Computed values

1. Co₃Sb(PO₄)₄ (Pm, no. 6): r²SCAN+U Co 3d orbital occupancy per atom 7.0, mean energy of the filled cobalt 3d states measured from the valence band edge -3.55 eV, Sb 5s orbital occupancy per atom 0.8, mean energy of the filled antimony 5s states measured from the valence band edge -11.36 eV, Sb 5p orbital occupancy per atom 1.1, mean energy of the filled antimony 5p states measured from the valence band edge -7.91 eV
2. Ba₃P₄ (Fdd2, no. 43): r²SCAN+rVV10 shifted to the HSE06 gap calculated offset of the absorption onset above the band gap 0.36 eV, photon energy at which the direct absorption coefficient reaches 10 μm⁻¹ 1.97 eV, linear absorption coefficient (direct transitions, 589 nm) 10 per μm, photovoltaic efficiency limit of a 0.5 μm film from direct optical transitions 23.5 %